Formula  Space group  Case  Theory  Remark  Result
non-crystalline TiO2 with 4.1 surface OH groups per square nanometer  -  reaction O-H* + Ru(chd)(CO)3 → O-Ru(CO)3(chd·H)* (Ru(chd)(CO)3 = tricarbonyl(1,3-cyclohexadiene)ruthenium), 1.46 nm² periodic slab, gas held at 10 Pa  transition-state theory on rev-vdW-DF2//r²SCAN+rVV10  this method missed its lab check on sticking probabilities; one patch of a glass that a learned potential made  Arrhenius activation energy of the reaction from the adsorbed state (250 °C) 0.82 eV; log10 of the rate constant of the reaction from the adsorbed state in s⁻¹ (250 °C) 4.0; log10 of the reverse rate constant in s⁻¹ (250 °C) 5.7; log10 of the forward rate per site in s⁻¹, ignoring the reverse reaction (250 °C) -3.2
a-InGaZnO (In:Ga:Zn = 1:2:1)  -  O atom (neighbours Ga at 1.81 Å (which has 4 O), Zn at 1.90 Å (3 O), In at 2.04 Å (5 O); 3.02 Å from the defect) at an O vacancy (charge +1; the missing O was bonded to 1 Ga and 3 Zn; nearest metals Zn at 1.8 Å, Zn at 1.8 Å, Zn at 2.1 Å, Ga at 2.7 Å and In at 3.5 Å)  LAK on r²SCAN geometries  not checked against measurements; a learned potential made the glass; it may ionize in a larger cell; this form is never the stable one in HSE06  isotropic ¹⁷O hyperfine coupling -67.7 MHz; principal ¹⁷O hyperfine value (smallest in size) -61.7 MHz; principal ¹⁷O hyperfine value (middle in size) -62.0 MHz; principal ¹⁷O hyperfine value (largest in size) -79.3 MHz
[SnCl4(H2O)2] in aqueous solution  -  octahedral, spin multiplicity 1  ωB97M-V/SMD//B3LYP-D4 with no outer waters  -  lowest Wiberg bond order from Sn to Cl 0.68; highest Wiberg bond order from Sn to Cl 0.69; Wiberg bond order from Sn to water 0.28
amorphous Ga-Zn oxide (Ga:Zn = 5:1)  -  O atom (of a hydroxyl; neighbours Ga at 1.84 Å (which has 4 O), Ga at 1.89 Å (5 O); H at 1.044 Å; 1.04 Å from the defect) at interstitial H (charge +1; as a hydroxyl; nearest metals Ga at 2.3 Å, Ga at 2.4 Å, Zn at 2.4 Å, Ga at 2.7 Å and Ga at 2.8 Å)  DFT (r2SCAN)  not checked against measurements; a learned potential made the glass; without the cell's charged background, about 0.2 eV higher per unit of positive charge; with the core hole its sign may differ  initial-state O 1s binding-energy shift (relative to its element's mean in the defect-free film) 0.50 eV; initial-state O 1s binding-energy shift (relative to the same atom without the defect) 0.61 eV
clean Mo(110)  -  reaction [C6H5N]H* + MoOF4 → [C6H5N]MoOF3* + HF at a full inhibitor layer of aniline (bound by aniline → C6H6N* + ½ H2; 2.6 per nm²), slab cell with a surface area of 1.54 nm²  r²SCAN+rVV10  -  reacting H-F distance at the transition state 1.01 Å; reacting Mo-N distance at the transition state 2.19 Å; reacting N-H distance at the transition state 1.51 Å; reacting Mo-F distance at the transition state 2.90 Å
formation of the NbF4(CO)⁺/F⁻ ion pair in electron collisions with free NbF5(CO) molecules  -  -  ωB97M-V//ωB97X-D3(BJ)  not checked against measurements  thermochemical threshold energy at 0 K 9.75 eV
H-Si(111) surface with each top Si atom singly terminated  -  etch step (*Si)GeH2(OH) + HCl(g) → *SiH + GeH2Cl(OH)(g) (HCl breaking the last Ge-Si back bond), 1.15 nm² slab model  r²SCAN+rVV10  -  zero-point correction to the activation barrier (from the adsorbed state) -0.06 eV; zero-point correction to the transition-state energy (relative to the separated reactants) -0.01 eV; zero-point correction to the adsorption energy before reaction 0.05 eV; zero-point correction to the reaction energy (from the separated reactants to the separated products) 0.05 eV
a-InGaZnO4  -  O atom (neighbours Ga at 1.97 Å (which has 5 O), Zn at 2.11 Å (5 O), In at 2.16 Å (5 O), In at 2.33 Å (4 O); 3.54 Å from the defect) at an O vacancy (charge 0; the missing O was bonded to 2 In, 1 Ga and 1 Zn; nearest metals In at 1.9 Å, Zn at 2.0 Å, Ga at 2.0 Å, In at 2.1 Å and Zn at 3.3 Å)  r²SCAN with half a core hole  such values missed their lab check; a learned potential made the glass  shift of the onset of the O K-edge absorption (relative to the same atom without the defect) -0.19 eV; shift of the centroid of the O K-edge absorption (relative to the same atom without the defect) -0.20 eV
gas-phase dissociation Rh(hfac)(CO) → Rh(hfac) + CO  -  hfac: hexafluoroacetylacetonato  B2GP-PLYP-D3(BJ)//ωB97X-D3(BJ)  not checked against measurements; a ground state's spin is unsure  bond dissociation energy at 0 K 2.24 eV
baddeleyite-type hafnia  -  Os atom occupying a Hf lattice site (Os_{Hf}), spin magnetic moments of 1 and 0 μB in charge states -1 and -2, respectively  HISS  -  mass-weighted displacement ΔQ between the charge states (-1/-2) 3.12 amu^½ Å; largest displacement of an atom between the charge states (-1/-2) 0.17 Å
isolated neutral S–V diatomic system  -  head-on impact, CM-frame energies, lowest electronic state obtained  scalar-relativistic MP2  not checked against measurements; less sure, as one determinant describes the pair poorly  distance of closest approach (at 30 eV) 1.166 Å
SiH3OC(CH3)(CHC(CH3)(O))* → SiH2OC(CH3)(CHC(CH3)(O))* + H* on Ru(0001)  -  -  harmonic transition-state theory on rev-vdW-DF2  this method missed its lab check on barriers; it probably has a faster way to split; no saddle, as the path falls straight to the products; a reactant or product has no intact minimum  log10 of the backward rate constant in s⁻¹ (300 °C, per site at unit coverages) 12.4
(101) twin in C54-type TiSi2  -  in the a<b<c setting  DFT (r2SCAN)  -  shortest Si-Si distance 2.50 Å; shortest Si-Ti distance 2.52 Å; shortest Ti-Ti distance 3.14 Å
zinc-blende indium(III) phosphide  F-43m  Li atom occupying an In lattice site (Li_{In}), net charge -2 e  DFT-PBEsol  -  distance from Li to P (the 4 nearest P) 2.43 Å; stretching force constant between Li and P (the 4 nearest P) 2.6 eV/Å²
the reaction Rh(acac)3* → Rh(acac)2* + acac* on Si-terminated MnP-type RhSi(011) (axes b < a < c)  -  acac: acetylacetonate  harmonic transition-state theory on RPBE//rev-vdW-DF2  the path may rise further; only an estimate, as no saddle converged  log10 of the backward rate constant in s⁻¹ (300 °C, per site at unit coverages) -12.7; log10 of the reaction probability per collision from the gas (300 °C) -17.9
gaseous Nb(SH)4⁺  -  singlet, cation of: tetrakis(sulfanyl)niobium  ωB97X-D3(BJ)  -  Hirshfeld charge on the Nb atom 0.68 e; least positive Hirshfeld charge on one sulfanyl ligand 0.05 e; most positive Hirshfeld charge on one sulfanyl ligand 0.11 e
bare NiSi(010), in the setting Pnma, whose b is the shortest axis  -  surface Ni atom (bonded to 4 Si, and to 2 C of the adsorbate; 0.2 Å above the adsorbate-free surface's top heavy atom) beside intact adsorbed aniline, coverage 0.89 per nm²  PBEsol ΔSCF on r²SCAN+rVV10 geometries  its lab check passed, but had no case like this; the thin slab distorts; the surface is metastable, as it has a lower form  core-level Ni 2p3/2 binding-energy shift (relative to the substrate's own line) -0.54 eV
otherwise hydrogen-terminated Si(001) 2x1 surface  -  reaction B2H6(g) → BH3* + BH3(g) (dissociative adsorption; one BH3 stays on the Si atom) at the two atoms of one dimer (bare Si and bare Ge), lateral cell area of 2.36 nm²  r²SCAN+rVV10  not checked against measurements  adsorption energy before reaction (negative if bound) -0.35 eV; reaction energy (from the separated reactants to the separated products) 0.76 eV; reaction energy (from the separated reactants to the separated products, at the best site found) 0.15 eV
substitutional Al on an Ga site near the amorphous HfO2/amorphous InGaZnO4 interface  -  at a depth of 6.4 Å in amorphous InGaZnO4 from interface 1  HISS  one site in one model; shallow levels aren't counted  stable charge across the gap of amorphous InGaZnO4 0.00 e
beta-Si3N4  P63/m  vacancy of N next to a vacancy of Si, on the N site with 3 Si neighbours at a mean 1.74 Å, net spin 1 μB at charge 0 and 0 μB at charge -1, in a metastable form at charge 0  DD-r²SCAN  such values missed their lab check  relaxation energy (charge 0, from the geometry of charge -1) 0.90 eV; Huang Rhys factor (charge 0, from the geometry of charge -1) 10; effective phonon energy (charge 0, along the 0/-1 configuration coordinate) 78 meV; relaxation energy (charge -1, from the geometry of charge 0) 0.96 eV; Huang Rhys factor (charge -1, from the geometry of charge 0) 10; effective phonon energy (charge -1, along the 0/-1 configuration coordinate) 86 meV
second intermediate in the aqueous cleavage of the Si-N bond of Si(NH2)2F-NHSiH3 (a cluster model of silicon nitride) by water  -  4 further explicit waters, in pure water, associative path; at this point: adduct  ωB97M-V/SMD//B3LYP-D4  -  Si-N Wiberg bond order (bond to the leaving group) 0.78; intrinsic atomic orbital charge on the central Si 1.81 e; intrinsic atomic orbital charge on the leaving N -1.18 e; Si-O Wiberg bond order (new bond) 0.42
Sc substituting for Al at the coincidence interface of Al3Sc(111) with Si-terminated 3C-SiC(111)  -  one antisite atom per 1.16 nm², matched at 4:13 surface cells, rotated by 13.9°, SiC strained by 4.1% and 4.1%  DFT (r2SCAN)  this method missed its lab check; an idealized interface, with no sites tried inside the SiC; the conductor would break within itself first  Rice-Wang change in the work of separation per antisite atom (negative if embrittling) (antisite atom on the Al3Sc fracture surface) 1.21 eV; change in the work of separation per area (antisite atom on the Al3Sc fracture surface) 0.17 J/m²
Zn/Ti co-substituted AlN in the layered hexagonal phase, kept flat, with cation-site fractions of 16.7% and 16.7%, respectively  -  zero pressure, one Al32Zn8Ti8N48 SQS  HSE06 on r²SCAN+rVV10 geometries  this method missed its lab check  calculated band gap (counting any defect levels) 1.2 eV
CH3CH2CH2* -> CH3CHCH2* + H* on IrSi(011) with Si termination, in the b < a < c setting  -  -  optB88-vdW//rev-vdW-DF2  the same calculation in rev-vdW-DF2 missed its lab check  activation barrier from the adsorbed reactant 1.11 eV
hydroxylated α-cristobalite SiO2(101) with 4.9 single silanols per nm²  -  etch step (*NH)(*O)2SiF + HF(g) + H2O(g) → (*O)2SiF2···*NH2 + H2O(g) (HF adding across the Si-N back bond, with H2O as the proton's relay; NH in place of one of the site's O neighbours), A = 1.63 nm² per surface cell  transition-state theory on HSE06-D3(BJ)//r²SCAN+rVV10  r2SCAN+rVV10 missed its lab check on barriers  log10 of the rate constant of crossing the barrier in s⁻¹ (from the adsorbed state, 25 °C) -5.4; log10 of the rate constant of crossing the barrier in s⁻¹ (from the adsorbed state, 250 °C) 1.8; log10 of the rate constant of crossing the barrier in s⁻¹ (from the adsorbed state, 600 °C) 5.6
bixbyite In2O3  Ia-3  V on In's site, C2-symmetric In site, charge +2, no free-carrier scattering  HSE06 (partly with r²SCAN force constants) + T-matrix and Boltzmann transport  the same calculation in r2SCAN missed its lab check on dopants that give free carriers; the defect's scattering is probably a little low  threshold defect concentration (lowering the lattice thermal conductivity at 300 K by 10%) 4.2e+19 cm⁻³; threshold defect concentration (lowering the lattice thermal conductivity at 300 K by 50%) 8.7e+20 cm⁻³
Σ27 (115)[1-10] symmetric tilt grain boundary in rock-salt TaC  -  -  DFT (r2SCAN)  not checked against measurements  grain boundary energy 2.093 J/m²; excess volume per area 0.52 Å
O vacancy with added S near the amorphous Al2O3/amorphous InGaZn4O7 interface  -  at a depth of 0.2 Å in amorphous Al2O3 from interface 1  hybrid DFT (HSE06)  one site in one model; one charge is only metastable; the glass itself may hold the carrier; includes a wider rearrangement of the stack; this method missed its lab check  transition level above valence band of amorphous InGaZn4O7 (+3/+2) 0.08 eV
BN  P63mc  inversion domain boundary of the type IDB* on (10-10)  HSE06 on r²SCAN geometries  not checked against measurements  fault energy 793 mJ/m²
rhombohedral germanium monotelluride  -  Bi atom occupying a Ge lattice site (Bi_{Ge}), best-case growth conditions for incorporation, μ_Bi = -0.68 eV and μ_Ge = 0 eV with the elemental standard states as zero  r²SCAN+rVV10 with HSE06 band edges + a hydrogenic model with r²SCAN's band mass  not checked against measurements  formation energy with Fermi level at valence band top (charge 0) 1.21 eV
amorphous Ga-Zn oxide (Ga:Zn = 1:5)  -  O atom (neighbours Zn at 1.93 Å (which has 3 O), Zn at 1.95 Å (4 O), Zn at 2.00 Å (4 O), Zn at 2.14 Å (5 O); 3.65 Å from the defect) at an O vacancy (charge +1; the missing O was bonded to 5 Zn; nearest metals Zn at 2.2 Å, Zn at 2.2 Å, Zn at 2.3 Å, Zn at 2.4 Å and Zn at 2.7 Å)  HSE06 on r²SCAN geometries  a learned potential made the glass; it may ionize in a larger cell; this form is never the stable one in HSE06  net s spin on the atom (in its PAW sphere) 0.005 electrons; net p spin on the atom (in its PAW sphere) 0.042 electrons
W (tungsten)  Im-3m  suspended 0.86 nm diameter [111]-oriented nanowire, 10 atoms per unit cell  DFT (r2SCAN)  this method missed its lab check on elements' work functions  work function 4.24 eV